DFT results

According to PET-OMat-S (machine-learned potential), OsNb3Zr in R3m (remark: without LO-TO splitting) has an ω_max(Γ) of 230 cm-1.